DFT results

At the DFT (r2SCAN) level, IrMg$_4$RhSi$_2$ in P$\bar{6}$m2 shows an absorption cross section per particle volume (C$_{abs}$/V) for a small sphere immersed in water, 400 to 700 nm of 18 μm²/μm³ and an absorption cross section per particle volume (C$_{abs}$/V) for a small sphere immersed in water, 700 to 1350 nm of 4.2 μm²/μm³.
At the DFT (r2SCAN) level, AuLa$_4$Pt$_3$ in Pmm2 shows an absorption cross section per particle volume (C$_{abs}$/V) for a small sphere immersed in water, 400 to 700 nm of 18 μm²/μm³ and an absorption cross section per particle volume (C$_{abs}$/V) for a small sphere immersed in water, 700 to 1350 nm of 9.1 μm²/μm³.
According to r2SCAN+rVV10, Ag$_2$BaBi$_2$Ca in P$\bar{3}$m1 has an absorption cross section per particle volume (C$_{abs}$/V) for a small sphere immersed in water, 400 to 700 nm of 11 μm²/μm³ and an absorption cross section per particle volume (C$_{abs}$/V) for a small sphere immersed in water, 700 to 1350 nm of 2.2 μm²/μm³.
At the DFT (r2SCAN) level, La6RuZn5 in Immm shows an absorption cross section per particle volume (C$_{abs}$/V) for a small sphere immersed in water, 400 to 700 nm of 17 μm²/μm³ and an absorption cross section per particle volume (C$_{abs}$/V) for a small sphere immersed in water, 700 to 1350 nm of 5.4 μm²/μm³.